{"formula": "orthorhombic Y3Zn2Ga7", "sg": "Cmmm", "xc": "r2SCAN meta-GGA", "spectral extent of optical hyperbolicity [eV]": 0.00, "average interband contribution to Im(ε) in the 800–2500 nm range": 37}
{"formula": "rhombohedral YNi4CuSn2", "sg": "R-3m", "xc": "r2SCAN meta-GGA", "spectral extent of optical hyperbolicity [eV]": 0.00, "average interband contribution to Im(ε) in the 800–2500 nm range": 36}
{"formula": "tetragonal YPtIn5", "sg": "P4/mmm", "xc": "r2SCAN meta-GGA", "spectral extent of optical hyperbolicity [eV]": 0.00, "average interband contribution to Im(ε) in the 800–2500 nm range": 31}
{"formula": "CaAu2Zn2In", "sg": "P-3m1", "xc": "r2SCAN meta-GGA", "spectral extent of optical hyperbolicity [eV]": 0.00, "average interband contribution to Im(ε) in the 800–2500 nm range": 32}
{"formula": "monoclinic LaIrAl11", "sg": "C2/m", "xc": "r2SCAN meta-GGA", "spectral extent of optical hyperbolicity [eV]": 0.00, "average interband contribution to Im(ε) in the 800–2500 nm range": 77}
{"formula": "rhombohedral Ca3Ag8Au", "sg": "R3m", "xc": "r2SCAN meta-GGA", "spectral extent of optical hyperbolicity [eV]": 0.00, "average interband contribution to Im(ε) in the 800–2500 nm range": 37}
{"formula": "orthorhombic BaCa2IrO5", "sg": "Immm", "xc": "r2SCAN meta-GGA", "spectral extent of optical hyperbolicity [eV]": 1.64, "average interband contribution to Im(ε) in the 800–2500 nm range": 0.48}
{"formula": "tetragonal Ca2Ag3AuAl4", "sg": "P-4m2", "xc": "r2SCAN meta-GGA", "spectral extent of optical hyperbolicity [eV]": 0.00, "average interband contribution to Im(ε) in the 800–2500 nm range": 37}
{"formula": "HfTi3Zn2", "sg": "P4/mmm", "xc": "r2SCAN meta-GGA", "spectral extent of optical hyperbolicity [eV]": 0.00, "average interband contribution to Im(ε) in the 800–2500 nm range": 40}
{"formula": "tetragonal V4WMo5", "sg": "P4/mmm", "xc": "r2SCAN meta-GGA", "spectral extent of optical hyperbolicity [eV]": 0.00, "average interband contribution to Im(ε) in the 800–2500 nm range": 35}
{"formula": "orthorhombic Mg2Ag3Ga3", "sg": "Pmmm", "xc": "r2SCAN meta-GGA", "spectral extent of optical hyperbolicity [eV]": 0.00, "average interband contribution to Im(ε) in the 800–2500 nm range": 50}
{"formula": "tetragonal Nb2Pd9Au", "sg": "P4/mmm", "xc": "r2SCAN meta-GGA", "spectral extent of optical hyperbolicity [eV]": 0.00, "average interband contribution to Im(ε) in the 800–2500 nm range": 40}